DFT results

Pd3Pt4Ag2 [P3m1]; DFT (r2SCAN); formation energy 0.01 eV per atom
Ba2GaAl2 [C2/m]; DFT (r2SCAN); formation energy -0.32 eV per atom
YRhSi2 [Cmcm]; DFT (r2SCAN); formation energy -0.99 eV per atom
VNi4Al5 [P4/mmm]; DFT (r2SCAN); formation energy -0.59 eV per atom